At the PBEsol level, AuPd2AgSn2 (space group P-3m1, no. 164) (on the lattice of AuPd2InSn2) shows a mean distance to the nearest neighbour of 2.808 Å and a mean distance from the Ag site to its 6 nearest neighbours of 2.845 Å.

According to PBEsol, ordered Ga0.5Al0.5N (space group R3m, no. 160) (+1% uniaxial strain along [1-100], other dimensions held) has a mean distance to the nearest neighbour of 1.911 Å, a shortest distance from N to its first shell of neighbours of 1.893 Å and a longest distance from N to its first shell of neighbours of 1.962 Å.

At the PBEsol level, rhombohedral Sb (space group R-3m) (+2% biaxial strain in the (10-10) plane, other dimensions held) shows a mean distance to the nearest neighbour of 2.929 Å, a shortest distance from Sb to its first shell of neighbours of 2.929 Å and a longest distance from Sb to its first shell of neighbours of 3.391 Å.

According to r²SCAN, Rb2AgBiCl6 (space group Fm-3m) (on the lattice of Cs2AgBiCl6) has a mean distance to the nearest neighbour of 2.921 Å and a mean distance from the Rb site to its 12 nearest neighbours of 3.820 Å.

At the PBEsol level, wurtzite aluminium nitride (-2.25% biaxial strain in the (0001) plane, other dimensions held) shows a mean distance to the nearest neighbour of 1.860 Å, a shortest distance from Al to its first shell of neighbours of 1.860 Å and a longest distance from Al to its first shell of neighbours of 1.882 Å.

At the PBEsol level, elemental sodium (Na) (space group Im-3m, no. 229) (-0.5% biaxial strain in the (110) plane) (remark: doubtful) shows a mean distance to the nearest neighbour of 3.595 Å, a shortest distance from Na to its first shell of neighbours of 3.595 Å and a longest distance from Na to its first shell of neighbours of 3.621 Å.

At the r²SCAN level, cubic tripotassium bismuthide (space group Fm-3m, no. 225) (on the lattice of K3Sb) shows a mean distance to the nearest neighbour of 3.663 Å and a mean distance from the Bi site to its 8 nearest neighbours of 3.663 Å.

According to PBEsol, gahnite (zinc aluminate) (+2.4% uniaxial strain along [001], other dimensions held) has a mean distance to the nearest neighbour of 1.931 Å, a shortest distance from O to its first shell of neighbours of 1.924 Å and a longest distance from O to its first shell of neighbours of 1.968 Å.

According to PBEsol, cubic perovskite potassium magnesium hydride (-2.25% uniaxial strain along [111], other dimensions held) has a mean distance to the nearest neighbour of 2.129 Å, a shortest distance from Mg to its first shell of neighbours of 1.970 Å and a longest distance from Mg to its first shell of neighbours of 1.970 Å.

According to PBEsol, B2 ScAg (space group Pm-3m) (+3% uniaxial strain along [001], other dimensions held) has a mean distance to the nearest neighbour of 2.958 Å, a shortest distance from Sc to its first shell of neighbours of 2.958 Å and a longest distance from Sc to its first shell of neighbours of 2.958 Å.

At the PBEsol level, layered LiRhO2 (space group R-3m) (-3% biaxial strain in the (0001) plane, other dimensions held) shows a mean distance to the nearest neighbour of 2.050 Å, a shortest distance from O to its first shell of neighbours of 2.034 Å and a longest distance from O to its first shell of neighbours of 2.096 Å.

At the r²SCAN level, rock-salt ScN (space group Fm-3m) (+2% uniaxial strain along [001], other dimensions held) shows a mean distance to the nearest neighbour of 2.249 Å, a shortest distance from Sc to its first shell of neighbours of 2.249 Å and a longest distance from Sc to its first shell of neighbours of 2.294 Å.

At the PBEsol level, Ga3P2As (space group P3m1, no. 156) (on the lattice of In3P2As) shows a mean distance to the nearest neighbour of 2.547 Å and a mean distance from the Ga site to its 4 nearest neighbours of 2.576 Å.

According to r²SCAN, TlGaSe2 (space group I4/mcm) (on the lattice of TlInSe2) has a mean distance to the nearest neighbour of 2.726 Å and a mean distance from the Ga site to its 4 nearest neighbours of 2.484 Å.

According to PBEsol, SrGaSiH (space group P3m1, no. 156) (+2% biaxial strain in the (0001) plane, other dimensions held) (remark: doubtful) has a mean distance to the nearest neighbour of 2.121 Å.

At the PBEsol level, wurtzite MgO (space group P63mc) (on the lattice of ZnO) shows a mean distance to the nearest neighbour of 1.970 Å and a mean distance from the Mg site to its 4 nearest neighbours of 1.975 Å.

According to PBEsol, AuAgLi2 (space group Fm-3m, no. 225) (on the lattice of AuAgZn2) has a mean distance to the nearest neighbour of 2.703 Å and a mean distance from the Li site to its 8 nearest neighbours of 2.703 Å.

At the PBEsol level, BaMg2Sb2 (space group P-3m1, no. 164) (+1.6% biaxial strain in the (0001) plane, other dimensions held) shows a mean distance to the nearest neighbour of 3.030 Å, a shortest distance from Sb to its first shell of neighbours of 2.908 Å and a longest distance from Sb to its first shell of neighbours of 2.929 Å.

According to PBEsol, CuAl3 (space group I4/mmm, no. 139) (on the lattice of TiAl3) has a mean distance to the nearest neighbour of 2.697 Å and a mean distance from the Cu site to its 12 nearest neighbours of 2.808 Å.

According to PBEsol, Pt2Ga3 (space group P-3m1, no. 164) (on the lattice of Pt2Cu3) has a mean distance to the nearest neighbour of 2.434 Å and a mean distance from the Ga site to its first shell of neighbours of 2.683 Å.

At the PBEsol level, T2-MgAl2C2 (+2% uniaxial strain along [11-20], other dimensions held) shows a mean distance to the nearest neighbour of 2.110 Å, a shortest distance from Mg to its first shell of neighbours of 2.488 Å and a longest distance from Mg to its first shell of neighbours of 2.829 Å.

According to PBEsol, BaScGeH (space group P3m1) (on the lattice of BaAlGeH) has a mean distance to the nearest neighbour of 2.261 Å and a mean distance from the Sc site to its first shell of neighbours of 1.983 Å.

At the PBEsol level, PdZnF6 (space group R-3) (on the lattice of PdCdF6) shows a mean distance to the nearest neighbour of 1.949 Å and a mean distance from the Zn site to its 6 nearest neighbours of 2.042 Å.

According to PBEsol, CaNi2As2 (space group I4/mmm, no. 139) (on the lattice of BaNi2As2) has a mean distance to the nearest neighbour of 2.566 Å and a mean distance from the Ca site to its 16 nearest neighbours of 3.447 Å.